According to DFT (PBE), AlB₂FO₅Pb (Pmn2₁) has a density of 4.78 g/cm³, an energy above competing phases of 29 meV/atom and a cohesive energy of 5.99 eV/atom.

At the DFT (r2SCAN) level, KMn(CO3)F (P-6c2) shows a density of 3.01 g/cm³, an energy above competing phases of -10 meV/atom and a cohesive energy of 5.12 eV/atom.

According to DFT (r2SCAN), Mn4Ni3Pt (I4/mmm) has a density of 9.67 g/cm³, an energy above competing phases of 24 meV/atom, a cohesive energy of 4.45 eV/atom and a states at Fermi level of 0.10 per eV per atom.

At the DFT (r2SCAN) level, Co₃MgSiY (R3) shows a density of 5.97 g/cm³, a cohesive energy of 4.36 eV/atom and a states at Fermi level of 0.566 per eV per atom.